Computed values

When Y2CoAg (space group P4/mmm) is calculated with LDA, the density of states within about 0.4 eV of the Fermi level is 0.841 states/eV per atom and the largest spin moment on one atom is 0.000 μB.

When Si5GeC2Sn2 (space group Cm) is calculated with r2SCAN (remark: doubtful), the mean electron mass is 0.32 electron masses.

In the lab, AgNCS (C2/c) shows a formation enthalpy of 21 kcal/mol. We ran r2SCAN+D3(BJ) on AgNCS (space group P2_1/m) and found that its energy of formation is 0.19 eV per atom.

When Rb2Sr4Bi2O9F (space group Pmmm) (pair arrangement: intermediate) is calculated with r2SCAN+D4 (remark: doubtful: the cell's symmetry or starting geometry may have kept it from a lower structure), the interaction energy of the pair (negative for attraction) is 0.361 eV.